First-principles data

When the Ir_i defect in α-Al2O3 (R-3c) (charge 0, spin 1/2, about C1 symmetry, nucleus: Al with 5 O at 1.80 to 2.02 Å, 2.4 Å from the atom with the most spin) is calculated with r2SCAN on HSE06 geometries (remark: this charge is never the stable one; the sign means little, as η is near 1), the ²⁷Al quadrupolar coupling constant is 6.89 MHz.
We ran HSE06 ΔSCF on r2SCAN geometries on a nearest-neighbor Mg_Zr–Y_Zr pair in baddeleyite (ZrO2) (charge -1, atom: O with 1 O at 1.49 Å, 1 Mg at 2.07 Å, 1 Zr at 2.23 Å and 1 Y at 2.86 Å, 2.1 Å from the defect) (remark: such values missed their lab check) and found that its O 1s core-level shift relative to the same site in the perfect crystal is 2.21 eV and its ΔEB(O 1s) relative to the perfect-crystal O site average is 1.96 eV.
When an unsupported 6-cation-layer slab model of the rutile (P42/mnm) SnO2 (100) surface (2×1 cell, with 3 HF taken up on each face per 30 Å² cell) is calculated with r2SCAN+rVV10 (remark: not checked against measurements), the specific surface energy (mean of both faces, relative to the crystal and free HF at 0 K) is -0.76 J/m^2, the E_rel (refs. bulk P42/mnm rutile and free HF, 0 K) is -241.2 meV per cation and the reaction energy per HF taken up by the bare film (negative if exothermic) is -1.546 eV.
We ran r2SCAN+rVV10 with HSE06 band edges on Zn on Al's site in GaAlSb2 (P-4m2) (an ordered alloy) (remark: this method missed its lab check) and found that its maximum stable charge state is 0.00 e and its lowest thermodynamically stable charge state is -1 e.